First-principles data

rhombohedral Co2Al2S5 (R3m) | r2SCAN+rVV10 | site magnetic moment (max.): 2.35 Bohr magnetons | saturation magnetization: 0.00 T | magnetic energy difference ΔE = E_other − E_FM (lowest-energy other order): -130 meV per magnetic atom
Fe11Ti4O20 (C2/c) | r2SCAN+U | mean atomic volume: 11 Å^3/atom
V2P (Amm2) | DFT (r2SCAN) | mean atomic volume: 13 Å^3/atom
triclinic Sr3CaMn2W2O12 (P1) | r2SCAN+U | calculated smallest direct band-gap energy E_g,dir: 2.30 eV
orthorhombic Ca2PbSnTeSe3 (Pmmm) | DFT (r2SCAN) | theoretical density: 5.52 g/cm3 | energy above the convex hull of competing phases: 77 meV per atom | atomization energy per atom: 3.84 eV per atom | DOS at the Fermi level: 0.00 per eV per atom
tetragonal P2SeS4 (I-4) | DFT (r2SCAN) | mean atomic volume: 26 Å^3/atom
orthorhombic VNiB (Pnma) | DFT (r2SCAN) | theoretical density: 7.09 g/cm3 | energy above the convex hull of competing phases: 37 meV per atom | atomization energy per atom: 5.75 eV per atom | DOS at the Fermi level: 0.19 per eV per atom
PbZr3O2 (P63/mmc) | r2SCAN+rVV10 | ΔE_f: -1.9 eV per atom
orthorhombic BiOsO4 (Pnna) | DFT (r2SCAN) | site magnetic moment (max.): 1.13 Bohr magnetons | saturation magnetization: 0.00 T | magnetic energy difference ΔE = E_other − E_FM (lowest-energy other order): -201 meV per magnetic atom
(001) tetragonal BiSbOSeS surface (P4/nmm) | r2SCAN+rVV10 | ionization potential (IP): 5.2 eV
Cs2AgCu2Fe2TaSe8 (P2) | hybrid DFT (HSE06) | bandgap calculated with spin–orbit coupling (SOC): 1.39 eV
Cu4O (Cmme) | DFT (r2SCAN) | calculated energy band gap: 0.0 eV